Compound & Case & Method & Remark & Result \\
\hline
V_O + 2 H near the a-ZrO₂/a-Al₂O₃ interface & a-Al₂O₃ side of interface 1, d = 0.1 Å & HSE06 hybrid DFT & one site in one model; the passivant doesn't stay bonded at the defect; the defect moves or rebonds away from this site; a nearby site is lower; a lower state of another sort isn't counted; its depth differs with its charge; this method missed its lab check & defect level (+4/+2) above EV of a-ZrO₂ 3.41 eV \\
V_O + 2 H near the a-ZrO₂/a-SiO₂ interface & a-ZrO₂ side of interface 1, d = 0.3 Å & HISS & one site in one model; a metastable level in HSE06; the same calculation in HSE06 missed its lab check & defect level (+1/0) above EV of a-ZrO₂ 2.22 eV \\